We ran r2SCAN meta-GGA on the neutral Vac$_\text{N}$ defect in monoclinic ScZr$_4$N$_4$ (#12) (in the nitrogen-rich limit) and found that its defect formation enthalpy ΔH$_f$ is 4.07 eV.
We ran r²SCAN+U on a neutral O vacancy in CaMo2O4 (Fd-3m) (O-rich) and found that its defect formation enthalpy ΔH$_f$ is 5.31 eV.
We ran r2SCAN meta-GGA on the neutral Vac$_\text{O}$ defect in rhombohedral Sr$_6$ScAl(BO$_3$)$_6$ (#148) (in the oxygen-rich limit) and found that its defect formation enthalpy ΔH$_f$ is 6.62 eV.
We ran r2SCAN meta-GGA on the neutral Vac$_\text{In}$ defect in hexagonal Dy$_2$InTe (#194) (in the indium-rich limit) and found that its defect formation enthalpy ΔH$_f$ is 2.11 eV.
We ran r2SCAN meta-GGA on the neutral Vac$_\text{Se}$ defect in monoclinic Nb$_2$Te$_2$Se (#12) (in the selenium-rich limit) and found that its defect formation enthalpy ΔH$_f$ is 3.29 eV.
We ran r2SCAN meta-GGA on the neutral Va$_\text{O}$ defect in rhombohedral V$_3$MoO$_6$ (#146) (in the oxygen-rich limit) and found that its defect formation enthalpy ΔH$_f$ is 5.58 eV.
We ran r2SCAN meta-GGA on the neutral Vac$_\text{O}$ defect in Ca$_3$In$_2$Ge$_3$O$_{12}$ garnet (in the oxygen-rich limit) and found that its defect formation enthalpy ΔH$_f$ is 4.19 eV.
We ran r2SCAN meta-GGA on the neutral Vac$_\text{Ag}$ defect in tetragonal KAg$_6$Se$_4$ (#139) (in the silver-rich limit) and found that its defect formation enthalpy ΔH$_f$ is 0.51 eV.
We ran r2SCAN meta-GGA on the neutral Vac$_\text{O}$ defect in rhombohedral Ba$_2$MnRuO$_6$ (#166) (in the oxygen-rich limit) and found that its defect formation enthalpy ΔH$_f$ is 3.13 eV.
When a neutral N vacancy in Zr9O2N4 (P-3c1) (N-rich) is calculated with r2SCAN meta-GGA, the defect formation enthalpy ΔH$_f$ is 3.78 eV.
We ran r2SCAN meta-GGA on the neutral Vac$_\text{Sr}$ defect in orthorhombic SrPdGa$_2$ (#63) (in the strontium-rich limit) and found that its defect formation enthalpy ΔH$_f$ is 2.65 eV.
We ran r2SCAN meta-GGA on the neutral Vac$_\text{C}$ defect in rhombohedral HfNbC$_2$ (#160) (in the carbon-rich limit) and found that its defect formation enthalpy ΔH$_f$ is -0.03 eV.
We ran r²SCAN+rVV10 on the neutral Vac$_\text{Br}$ defect in cubic Ca$_3$SbBr$_3$ (#221) (in the bromine-rich limit) and found that its defect formation enthalpy ΔH$_f$ is 4.39 eV.
When the neutral Vac$_\text{S}$ defect in monoclinic Cu$_2$In$_2$TeS$_3$ (#5) (in the sulfur-rich limit) is calculated with r2SCAN meta-GGA, the defect formation enthalpy ΔH$_f$ is 2.15 eV.
We ran r2SCAN meta-GGA on the neutral Vac$_\text{C}$ defect in Mo$_2$GaC MAX phase (in the carbon-rich limit) and found that its defect formation enthalpy ΔH$_f$ is 0.18 eV.
When the neutral Vac$_\text{S}$ defect in monoclinic Ag$_2$HgGeSeS$_3$ (#7) (in the sulfur-rich limit) is calculated with r²SCAN+rVV10, the defect formation enthalpy ΔH$_f$ is 1.40 eV.
We ran r2SCAN meta-GGA on the neutral Vac$_\text{Na}$ defect in orthorhombic NaAuGe (#44) (in the sodium-rich limit) and found that its defect formation enthalpy ΔH$_f$ is 1.66 eV.
We ran r²SCAN+rVV10 on the neutral Vac$_\text{Pt}$ defect in hexagonal Gd$_3$Pt$_5$ (#189) (in the platinum-rich limit) and found that its defect formation enthalpy ΔH$_f$ is 2.01 eV.
When the neutral Vac$_\text{O}$ defect in monoclinic ZnNiGe$_2$O$_6$ (#15) (in the oxygen-rich limit) is calculated with r²SCAN+U, the defect formation enthalpy ΔH$_f$ is 3.63 eV.
We ran r2SCAN meta-GGA on the neutral Vac$_\text{C}$ defect in monoclinic HfTa$_5$C$_6$ (#12) (in the carbon-rich limit) and found that its defect formation enthalpy ΔH$_f$ is 0.70 eV.
When the neutral Vac$_\text{Ag}$ defect in tetragonal AgCuInGaTe$_4$ (#82) (in the silver-rich limit) is calculated with r²SCAN+rVV10, the defect formation enthalpy ΔH$_f$ is 0.29 eV.
We ran r2SCAN meta-GGA on the neutral Vac$_\text{O}$ defect in trigonal Ba$_3$CaIr$_2$O$_9$ (#164) (in the oxygen-rich limit) and found that its defect formation enthalpy ΔH$_f$ is 2.87 eV.
When the neutral Vac$_\text{S}$ defect in tetragonal Sc$_2$SiS (#141) (in the sulfur-rich limit) is calculated with HSE06 hybrid DFT, the defect formation enthalpy ΔH$_f$ is 4.43 eV.
When the neutral Vac$_\text{Se}$ defect in tetragonal Cu$_2$InBSe$_4$ (#82) (in the selenium-rich limit) is calculated with r2SCAN meta-GGA, the defect formation enthalpy ΔH$_f$ is 2.24 eV.